Crystal; Symmetry; Case; Theory; Volume [Å³/atom]
Pb₂BiNbO₆; No. 12; -; DFT-HSE06; 15
PbCdSn₂Se₄; No. 10; (001) biaxial strain, ε = +1.6%; DFT (LDA); 25
ordered Ir₃Si₀.₅Ge₀.₅; No. 121; -; vdW-DF3-opt2; 14
W₂SiC; No. 44; -; DFT-r2SCAN; 13
AgZn₂GaTe₄; No. 121; -; DFT-PBEsol; 29
Li₂HgGeS₂Se₂; No. 5; -; optB88-vdW; 23
ordered AlP₀.₂₅As₀.₇₅; No. 156; -; GFN1-xTB (tight binding); 22
VCrNi8; P4/m; -2.4% biaxial strain in the (001) plane; DFT-r2SCAN; 10
ordered Cs₀.₂₅Rb₀.₅K₀.₂₅H; No. 123; (001) biaxial strain, ε = -1.5%; N12; 27
ordered Mg₀.₂₅Zn₁.₇₅SO; No. 8; -; DFT-PBEsol; 15
Ca₄TeO₃; No. 221; -; DFT-r2SCAN; 20
Rb₂MnI₄; No. 139; -; HISS; 44